compound, symmetry, experimental value, theory, remark, energy of formation [eV/atom]
rhombohedral Al₂ZnGeO₆, "R3, No. 146", -, PBEsol, -, -2.36
tetragonal Sn₂Pb₄SiO₈, "I4̄m2, No. 119", -, SOGGA11, doubtful: it includes the strain energy of another functional's geometry, -1.20
tetragonal Zr₂TiNbGe₂, "P4̄m2, No. 115", -, PET-OMat-S (machine-learned potential), -, -0.73
trigonal K₂ThBr₆, "P3̄1m, No. 162", -, MS-B86bl, doubtful: it includes the strain energy of another functional's geometry, -1.79
trigonal TiO₂, "P3₂21, No. 154", TiO2 (phase not stated): formation enthalpy -944.7 kJ/mol (from enthalpy of combustion of the metal), r2SCAN, -, -3.22
hexagonal LaZnAs, "P6₃/mmc, No. 194", -, LDA, -, -0.87
HfZr2SiO8, I-42m, -, SevenNet-0 (machine-learned potential), -, -3.24
tetragonal NbNi₆Ga, "P4/mmm, No. 123", -, r2SCAN, -, -0.30
tetragonal Tl₂PtBr₅F, "I4mm, No. 107", -, LDA, -, -0.97
cubic Y₃AlC, "Pm3̄m, No. 221", -, SCAN+rVV10, -, -0.57
trigonal AlSbO₄, "P3₁21, No. 152", -, PBEsol, -, -1.89
monoclinic MgMoO₄, "P2₁/c, No. 14", "MgMoO4 (monoclinic, C2/m): formation enthalpy -1400.4 kJ/mol, or -2.419 eV/atom (298 K)", r²SCAN+D3(BJ)-ATM, -, -2.40
orthorhombic Mg₂ZrGeN₄, "Pmn2₁, No. 31", -, r2SCAN, -, -1.07
monoclinic Ba₂Mn₂Ni₂SbAs₃, "C2, No. 5", -, PBEsol, -, -0.58
SnZrI6, R-3, -, LDA, doubtful: it includes the strain energy of another functional's geometry, -1.10
monoclinic Au₂InSn, "Pm, No. 6", -, MACE-MPA-0 (machine-learned potential), -, -0.19